Computed values

Compound & Space group & Case & Functional & Remark & Computed VBM–CBM gap [eV] \\
\hline
ScCuOS & P4/nmm & (101) surface, 9.9 Å film & hybrid DFT (HSE06) & doubtful: the cells may differ in a second way, such as a distortion that only some of them made, so their differences needn't come from the stated change & 2.23 \\
Cd2SnPbP4 & I-4 & - & hybrid DFT (HSE06) & - & 0.64 \\
monoclinic Sr$_{2}$VN$_{3}$ & C2/c & - & HISS+SOC & - & 3.02 \\
CaCuSn & P4/nmm & (100) surface, 6.7 Å film & r2SCAN+D3(BJ)-ATM & - & 0.00 \\